{"formula": "orthorhombic RuAu3", "sg": "#65", "xc": "DFT (PBEsol)", "K0 [GPa]": 207}